## S-for-Al substitution at the metastable form of the commensurate interface of IrAl(110) with O-terminated low-quartz SiO2(0001), area per solute 1.27 nm², supercell with 10:6 surface cells, rotation angle 0°, in-plane strains in SiO2 of 1.4% and -0.6%
PBEsol results
remark: not checked against measurements; an idealized interface, with no sites tried inside the SiO2; the partner has distorted; the clean interface may be only metastable; the solute relaxes over 1 Å off that site
ΔE_seg for the lowest-energy segregation site, bulk IrAl substitutional reference (negative = attractive): -2.48 eV

## Mn→Al substitution (Mn in place of Al) at the Σ3 (112)[1-10] symmetric tilt GB in CsCl-structure IrAl, one solute per 0.88 nm² of GB, occupying the Al site that is most compressed
r2SCAN results
remark: not checked against measurements
segregation energy from substitutional solution in the IrAl bulk (negative when the solute is bound): 0.18 eV